{"compound": "Mo2Co2Al", "space_group": "Immm, #71", "method": "r²SCAN", "D_calc [g/cm³]": 8.435, "average distance from each atom to its closest neighbor [angstrom]": 2.361, "unit cell dimension a [angstrom]": 3.886, "cell length b [angstrom]": 4.837, "unit-cell parameter c [angstrom]": 7.054, "average Mo-site bond length (11 nearest neighbors) [angstrom]": 2.700}
{"compound": "Zr2PtIr3Si4", "space_group": "P-4m2, #115", "method": "r²SCAN", "D_calc [g/cm³]": 11.22, "average distance from each atom to its closest neighbor [angstrom]": 2.479, "unit cell dimension a [angstrom]": 3.966, "unit-cell parameter c [angstrom]": 10.03, "average distance from the Ir site to the atoms in its nearest-neighbour shell [angstrom]": 2.380}
{"compound": "YCd2Ga2", "space_group": "I4/mmm, #139", "method": "r²SCAN", "D_calc [g/cm³]": 6.943, "average distance from each atom to its closest neighbor [angstrom]": 2.800, "unit cell dimension a [angstrom]": 4.271, "unit-cell parameter c [angstrom]": 11.88, "average Cd-site bond length (5 nearest neighbors) [angstrom]": 2.687}
{"compound": "Co2TaN3", "space_group": "C2/m", "method": "r²SCAN", "D_calc [g/cm³]": 10.53, "average distance from each atom to its closest neighbor [angstrom]": 2.046, "unit cell dimension a [angstrom]": 5.161, "cell length b [angstrom]": 8.996, "unit-cell parameter c [angstrom]": 4.932, "lattice angle β of the conventional cell [degrees]": 110.1}